Q: What does r²SCAN on HSE06 geometries give for fluorine substituting for oxygen neighboring yttrium substituting for germanium in α-quartz GeO₂ in P3₁21 (charge -1, spin 1/2, about C1 symmetry, nucleus: Y with 3 O at 2.06 to 2.09 Å and 1 F at 2.16 Å, part of the defect, 3.11 Å from the atom with the most spin) (remark: this charge is never the stable one; the isotropic part lacks core polarization)?
A: The ⁸⁹Y Fermi contact coupling a_iso is -21.5 MHz and the anisotropic ⁸⁹Y hyperfine parameter b (A∥ = a + 2b) is -3.03 MHz.

Task: estimate the DD-PBE0 on HSE06 geometries result for copper substituting for yttrium in bixbyite Y₂O₃ (charge -1, spin 1/2, on the Y site with 6 O at a mean 2.28 Å, about C1 symmetry, nucleus: Y with 6 O at 2.24 to 2.37 Å, 4.06 Å from the atom with the most spin) (remark: hardly checked against measurements for such a metal; the isotropic part lacks core polarization).
Answer: ⁸⁹Y Fermi contact coupling a_iso -1.45 MHz and anisotropic ⁸⁹Y hyperfine parameter b (A∥ = a + 2b) -0.26 MHz